DFT results

Task: estimate the PBEsol+DMFT result for Zr6NiGa2 (P-62m) (at 4 GPa).
Answer: largest lasting moment of a d shell in the paramagnet 0.000 μB, largest instantaneous moment of a d shell 1.066 μB and mass enhancement of the quasiparticles 1.011

Q: What does PBEsol+DMFT give for ScTi2InC (P4/mmm)?
A: The largest lasting moment of a d shell in the paramagnet is 0.210 μB, the largest instantaneous moment of a d shell is 1.607 μB and the mass enhancement of the quasiparticles is 1.214.

Task: estimate the PBEsol+DMFT result for Mg3Co4Si4 (I-43m).
Answer: largest lasting moment of a d shell in the paramagnet 0.048 μB, largest instantaneous moment of a d shell 1.311 μB and mass enhancement of the quasiparticles 1.172

Task: estimate the PBEsol+DMFT result for LuRhF6 (R-3).
Answer: largest lasting moment of a d shell in the paramagnet 0.000 μB and largest instantaneous moment of a d shell 0.780 μB

Task: estimate the PBEsol+DMFT result for MnSnNi10 (C2/m).
Answer: largest lasting moment of a d shell in the paramagnet 3.631 μB and largest instantaneous moment of a d shell 3.776 μB

Q: What does PBEsol+DMFT give for TiPtSi (Pnma)?
A: The largest lasting moment of a d shell in the paramagnet is 0.091 μB, the largest instantaneous moment of a d shell is 1.631 μB and the mass enhancement of the quasiparticles is 1.155.

Q: What does PBEsol+DMFT give for MnNi2SnN (P4/mmm)?
A: The largest lasting moment of a d shell in the paramagnet is 2.771 μB and the largest instantaneous moment of a d shell is 3.098 μB.

Task: estimate the PBEsol+DMFT result for NiAuTe (F-43m).
Answer: largest lasting moment of a d shell in the paramagnet 0.109 μB, largest instantaneous moment of a d shell 0.974 μB and mass enhancement of the quasiparticles 1.367

Task: estimate the PBEsol+DMFT result for Hf2TiS2Se4 (P3m1) ((0001)-plane biaxial strain: -4.5%).
Answer: largest lasting moment of a d shell in the paramagnet 0.000 μB, largest instantaneous moment of a d shell 1.480 μB and mass enhancement of the quasiparticles 1.060

Q: What does PBEsol+DMFT give for LaYNi2 (Pm)?
A: The largest lasting moment of a d shell in the paramagnet is 0.037 μB, the largest instantaneous moment of a d shell is 1.002 μB and the mass enhancement of the quasiparticles is 1.125.

Task: estimate the PBEsol+DMFT result for perovskite strontium ferrate(IV) ((110) plane strained biaxially by +3%, remaining dimensions unchanged).
Answer: largest lasting moment of a d shell in the paramagnet 3.783 μB and largest instantaneous moment of a d shell 3.940 μB

Q: What does PBEsol+DMFT give for CsVI3 (P63/mmc) (remark: not the ground state)?
A: The largest lasting moment of a d shell in the paramagnet is 3.003 μB and the largest instantaneous moment of a d shell is 3.089 μB.